| Compound | Space group | Theory | Result |
|---|---|---|---|
| La4Ag3O4S4 | I-42m | r2SCAN meta-GGA | lanthanum electric field gradient (V_zz) 8.91 ×10²¹ V/m²; EFG asymmetry parameter η at the La site 0.11; La quadrupolar coupling constant C_Q (absolute value) 44.4 MHz; highest pure quadrupole resonance frequency of lanthanum 9.50 MHz; sulfur electric field gradient (V_zz) -5.82 ×10²¹ V/m²; EFG asymmetry parameter η at the S site 0.18 |
| monoclinic O4Rb4Th | C2/m | r2SCAN meta-GGA | thorium electric field gradient (V_zz) 52.4 ×10²¹ V/m²; EFG asymmetry parameter η at the Th site 0.06; Th quadrupolar coupling constant C_Q (absolute value) 3938 MHz; highest pure quadrupole resonance frequency of thorium 1181 MHz |
| trigonal Be2K3O6Pa | P-3m1 | r2SCAN meta-GGA | oxygen electric field gradient (V_zz) -1.88 ×10²¹ V/m²; EFG asymmetry parameter η at the O site 0.53; O quadrupolar coupling constant C_Q (absolute value) 1.17 MHz; highest pure quadrupole resonance frequency of oxygen 0.333 MHz |
| tetragonal MnPd9Sc2 | P4/mmm | r2SCAN meta-GGA | scandium electric field gradient (V_zz) -0.10 ×10²¹ V/m²; EFG asymmetry parameter η at the Sc site 0.00; Sc quadrupolar coupling constant C_Q (absolute value) 0.530 MHz; highest pure quadrupole resonance frequency of scandium 0.113 MHz; manganese electric field gradient (V_zz) -0.01 ×10²¹ V/m² |